Calculated properties

MgCdS2 (P-4m2), (001) surface, ending in half a plane of Cd over S and Mg, from the bulk band edges / HSE06 / ionization energy 6.39 eV
spinel MgSc2Se4, (111)-oriented surface, terminated by a half layer of Sc, with Mg beneath, from the bulk band edges / HSE06 / ionization energy 5.70 eV
Sr6Ni5O15 (R32), (10-11)-oriented surface, O-terminated, with SrNi beneath, from the bulk band edges / r2SCAN+U / ionization energy 4.52 eV
anti-K2NiF4-type Ca4As2O, (101)-oriented surface, Ca-terminated, with As beneath, from the bulk band edges / r2SCAN / ionization energy 3.04 eV
LiNb3O8 (P21/c), (001) surface, ending in O over O, from the bulk band edges / HSE06 / ionization energy 9.81 eV
Cu2CdSiSeS3 (Cm), (001) surface, ending in half a plane of Cu over SeS, from the bulk band edges / HSE06 / ionization energy 5.42 eV
InGaAsP (R3m), (11-20) surface, ending in InGaAsP over InGaAsP, from the bulk band edges / HSE06 / ionization energy 5.03 eV
SnS (Cmcm), (021)-oriented surface, Sn-terminated, with S beneath, from the bulk band edges / r2SCAN+rVV10 / ionization energy 4.83 eV; vs measured: SnS (Pnma): ionisation energy = 4.71 eV (single crystal, 300 K, XPS)
MnSnVF6 (P-31c), (10-12)-oriented surface, terminated by 2 F, with 2 F and MnV beneath, from the bulk band edges / r2SCAN+U / ionization energy 4.37 eV
La2CoMnO6 (R-3), (10-14) surface, ending in O over O and La2CoMnO2, from the bulk band edges / HSE06 / ionization energy 6.17 eV
BiN2F3 (P21/m), (001)-oriented surface, N-terminated, with N and 2 F beneath, from the bulk band edges / HSE06 / ionization energy 8.91 eV
C6H12N2O6P2Zn2 (P21/c), (10-1)-oriented surface, H-terminated, with a half layer of C, N and OH beneath, from the bulk band edges / HSE06 / ionization energy 7.15 eV